First-principles data

r2SCAN+rVV10 run on K2PbCl6 (potassium hexachloroplumbate) (Fm-3m, no. 225) finished: ρ = 3.29 g/cm³, formation energy with respect to competing phases = 15 meV per atom, cohesive energy (E_coh) = 2.98 eV per atom
r2SCAN+U run on cobalt manganese tungsten oxide CoMn2WO6 (R3, no. 146) finished: ρ = 6.61 g/cm³
r2SCAN+rVV10 run on gadolinium thorium telluride GdThTe6 (Amm2, no. 38) finished: mean atomic volume = 31.0 A^3/atom
HSEsol run on I2MgO2Sr2 (I4/mmm, no. 139) finished: computed minimum direct energy gap = 5.28 eV, computed Eg (with SOC) = 4.85 eV, ρ = 4.93 g/cm³, formation energy with respect to competing phases = 59 meV per atom
PBE run on Cs2GeLi2O4 (P-1, no. 2) finished: ΔHf = -1.80 eV per atom
r2SCAN+D4 run on lithium copper titanium sulfide Li3CuTiS4 (P6_3mc, no. 186) finished: ΔHf = -1.23 eV per atom
r2SCAN+rVV10 run on Ag2InAlSe4 (P2221) finished: ΔHf = -0.60 eV per atom
PBE run on CoF6OW (Imm2, no. 44) finished: maximum on-site magnetic moment = 2.49 μB, saturation magnetization = 0.00 T, E(lowest non-FM order) − E(FM) = -29 meV per magnetic atom